First-principles data

formula & system & theory & remark & result \\
\hline
amorphous indium gallium zinc oxide with an atomic ratio of In:Ga:Zn = 1:3:2 & O atom (bonded to 3 Ga and 1 Zn; to 2 Ga and 1 Zn without the defect; 1.85 Å from the defect) at an O vacancy (charge +2; the missing O was bonded to 3 Ga; nearest metals Ga at 1.9 Å, Ga at 1.9 Å, Ga at 2.4 Å, Zn at 2.7 Å and Zn at 3.1 Å) & LAK on r2SCAN geometries & such values missed their lab check; a learned potential made the glass & ¹⁷O NMR quadrupolar coupling parameter C_Q -3.04 MHz \\
a-Ga2O3 & O atom (bonded to 3 Ga; 2.84 Å from the defect) at interstitial H (charge -1; as H on metal; nearest metals Ga at 1.6 Å, Ga at 2.4 Å, Ga at 2.6 Å, Ga at 2.9 Å and Ga at 2.9 Å) & LAK on r2SCAN geometries & such values missed their lab check; a learned potential made the glass; the structure isn't a minimum in HSE06; usually not the lowest form at this charge & ¹⁷O NMR quadrupolar coupling parameter C_Q -4.62 MHz \\
amorphous In-Ga-Zn oxide (In:Ga:Zn = 4:2:3) & O atom (bonded to 3 In; to 4 In without the defect; 2.96 Å from the defect) at an O vacancy holding one H (charge +1; as H on metal; the missing O was bonded to 3 In; nearest metals In at 2.0 Å, In at 2.5 Å, Zn at 2.8 Å, In at 2.9 Å and In at 3.3 Å) & r²SCAN & such values missed their lab check; a learned potential made the glass & ¹⁷O NMR quadrupolar coupling parameter C_Q -3.16 MHz; quadrupole asymmetry parameter η 0.78 \\
a-InGaZnO4 & O atom (bonded to 1 In, 1 Ga and 2 Zn; 2.97 Å from the defect) at an O vacancy (charge 0; the missing O was bonded to 3 In and 1 Zn; nearest metals Zn at 1.6 Å, In at 2.0 Å, In at 2.3 Å, In at 2.5 Å and Zn at 3.0 Å) & LAK on r2SCAN geometries & such values missed their lab check; a learned potential made the glass & ¹⁷O NMR quadrupolar coupling parameter C_Q 3.66 MHz \\
amorphous indium gallium zinc oxide with an atomic ratio of In:Ga:Zn = 3:1:2 & O atom (bonded to 4 In; to 3 In without the defect; 2.58 Å from the defect) at an O vacancy holding one H (charge +1; as H on metal; the missing O was bonded to 3 In; nearest metals In at 2.0 Å, In at 2.0 Å, In at 2.2 Å, Ga at 3.5 Å and Zn at 3.7 Å) & HSE06 on r2SCAN geometries & such values missed their lab check; a learned potential made the glass & ¹⁷O NMR quadrupolar coupling parameter C_Q 3.02 MHz \\
amorphous indium gallium zinc oxide with an atomic ratio of In:Ga:Zn = 3:1:1 & O atom (bonded to 3 In and 1 Ga; 3.15 Å from the defect) at an O vacancy (charge +2; the missing O was bonded to 2 In and 1 Ga; nearest metals Ga at 1.9 Å, In at 2.2 Å, In at 2.2 Å, In at 3.4 Å and In at 3.8 Å) & HSE06 on r2SCAN geometries & such values missed their lab check; a learned potential made the glass; includes a lasting rearrangement of the glass & ¹⁷O NMR quadrupolar coupling parameter C_Q -3.86 MHz \\
amorphous In-Ga-Zn oxide (In:Ga:Zn = 1:1:4) & O atom (bonded to 4 Zn at 1.93 to 2.08 Å), defect-free, quenched sample 1 & HSE06 on r2SCAN geometries & such values missed their lab check; a learned potential made the glass & ¹⁷O NMR quadrupolar coupling parameter C_Q -0.97 MHz \\
amorphous indium gallium zinc oxide with an atomic ratio of In:Ga:Zn = 10:1:1 & O atom (bonded to 2 In, 1 Ga and 1 Zn at 1.95 to 2.33 Å), defect-free, melt-quenched sample 2 & LAK on r2SCAN geometries & such values missed their lab check; a learned potential made the glass & ¹⁷O NMR quadrupolar coupling parameter C_Q 2.60 MHz \\